{"formula": "rhombohedral CaGeTe₂", "sg": "R3̄m", "xc": "r2SCAN+rVV10", "dNN(Ge–Te) [Å]": 3.02, "dNN(Ca–Te) [Å]": 3.16}
{"formula": "Pd3AgAu2", "sg": "Cmmm", "xc": "r2SCAN", "avg. Im ε_inter for λ from 800 to 2500 nm": 23}
{"formula": "orthorhombic Cs₂KPuO₅", "sg": "Immm", "xc": "r2SCAN+U", "average net Bader charge per Cs atom [e]": 0.85, "average net Bader charge per K atom [e]": 0.89, "average net Bader charge per Pu atom [e]": 2.72, "average net Bader charge per O atom [e]": -1.06}
{"formula": "MgBr2·2H2O", "sg": "C2/m", "xc": "r2SCAN+rVV10 shifted to the HSE06 gap", "refractive index extrapolated to infinite wavelength": 1.68, "high-frequency dielectric constant ε∞": 2.82, "optical constant n at 589 nm": 1.70, "static electronic birefringence": 0.080, "birefringence at 589 nm": 0.082, "Abbe number": 44}
{"formula": "cubic Tl₄Pa₃SbO₁₂", "sg": "Im3̄m", "xc": "HSE06", "theoretical band gap including spin-orbit coupling [eV]": 3.39}
{"formula": "monoclinic La₃Au₃Zn₈", "sg": "C2/m", "xc": "r2SCAN", "DOS(EF) (with SOC) [per eV per atom]": 0.47}
{"formula": "DyZnTl", "sg": "P63/mmc", "xc": "r2SCAN", "ρ × λ (worst axis) [×10⁻¹⁶ Ω m²]": 36.2}
{"formula": "tetragonal magnesium indium selenide", "sg": "I4̄2m", "xc": "r2SCAN+rVV10", "energy above the convex hull [meV/atom]": 13, "cohesive energy [eV/atom]": 3.46, "ρ [g/cm³]": 4.82}
{"formula": "orthorhombic Gd₂SiO₄Te", "sg": "Pbcm", "xc": "r2SCAN", "mean atoms-in-molecules (AIM) basin volume for Gd [Å3]": 15.2, "mean atoms-in-molecules (AIM) basin volume for Si [Å3]": 2.8, "mean atoms-in-molecules (AIM) basin volume for O [Å3]": 13.3, "mean atoms-in-molecules (AIM) basin volume for Te [Å3]": 35.2}
{"formula": "monoclinic Na₂TmYTe₄", "sg": "P2/m", "xc": "r2SCAN+rVV10 shifted to the HSE06 gap", "remark": "4f levels left out", "theoretical absorption threshold measured from the band-gap energy [eV]": 1.08, "absorption threshold for vertical transitions at α = 10 μm⁻¹ [eV]": 3.01, "direct-transition absorption coefficient α(589 nm) [per μm]": 0.019, "ideal solar cell efficiency for a 0.5 μm thick absorber with direct absorption only [%]": 4.2}
{"formula": "trigonal Ba₃Ir₂H₁₂", "sg": "P3̄m1", "xc": "r2SCAN shifted to the HSE06 gap with spin–orbit coupling", "refractive index extrapolated to infinite wavelength": 1.99, "high-frequency dielectric constant ε∞": 3.97, "optical constant n at 589 nm": 2.04, "static electronic birefringence": 0.016, "birefringence at 589 nm": 0.017, "Abbe number": 26}
{"formula": "Mg5RuZn6", "sg": "Cmmm", "case": "99Ru Mössbauer spectrum", "xc": "r2SCAN", "Ru isomer shift relative to Ru metal [mm/s]": -0.59, "ruthenium nuclear quadrupole coupling e²Qq [mm/s]": 0.17, "electric field gradient (EFG) Vzz at ruthenium nuclei [×10²¹ V/m²]": 2.22, "η of the EFG at Ru": 0.30}
{"formula": "trigonal Rh₅Te₈", "sg": "P3̄m1", "xc": "r2SCAN", "interband imaginary permittivity ε″ at 3 eV": 12, "interband imaginary permittivity ε″ at 5 eV": 7.0}
{"formula": "Ti3Fe5", "sg": "P4/mmm", "xc": "r2SCAN", "lightness (L*)": 75, "redness (a*)": 2, "color parameter b*": 0.00, "metric chroma C*ab": 2}
{"formula": "K2Ca2(CO3)3", "sg": "R3", "xc": "r2SCAN", "elastic constant C15 [GPa]": -0.7}
{"formula": "tetragonal CeAuAsO", "sg": "P4/nmm", "xc": "r2SCAN", "net magnetic moment μ [μB per atom]": 0.00}
{"formula": "MgInTe2", "sg": "R-3m", "xc": "r2SCAN+rVV10", "DOS(EF) (with SOC) [per eV per atom]": 0.26}
{"formula": "Sr3Ni4Zn2", "sg": "C2/m", "xc": "r2SCAN", "electronic DOS at the Fermi energy [per eV per atom]": 0.51}
{"formula": "CdZnTe2", "sg": "Cm", "xc": "r2SCAN+rVV10", "effective electron mass in the b direction [mₑ]": 0.11, "conduction-band effective mass at 38° from the c axis [mₑ]": 0.11, "me* (38° from a*) [mₑ]": 0.11}
{"formula": "orthorhombic TiIrPd", "sg": "Cmcm", "xc": "r2SCAN", "mean atoms-in-molecules (AIM) basin volume for Ti [Å3]": 9.0, "mean atoms-in-molecules (AIM) basin volume for Ir [Å3]": 19.5, "mean atoms-in-molecules (AIM) basin volume for Pd [Å3]": 15.6}
{"formula": "trigonal AgMnRhCl₆", "sg": "P3̄1c", "xc": "r2SCAN+U", "mn* parallel to the (001) plane [mₑ]": 4.0, "me*[001] [mₑ]": 1.6}
{"formula": "cubic Y₄Ga₁₂Al", "sg": "Im3̄m", "xc": "r2SCAN", "electric field gradient (EFG) Vzz at yttrium nuclei [×10²¹ V/m²]": 5.10, "η of the EFG at Y": 0.00, "electric field gradient (EFG) Vzz at aluminum nuclei [×10²¹ V/m²]": 0.00}
{"formula": "monoclinic C₁₂H₁₅Cl₂NO₂S", "sg": "Cc", "xc": "r2SCAN+rVV10", "magnitude of the S quadrupole coupling constant [MHz]": 3.78, "max. NQR freq. (S) [MHz]": 2.01}
{"formula": "Gd(SO4)(OH)", "sg": "P21/c", "xc": "HSE06", "theoretical band gap [eV]": 7.49}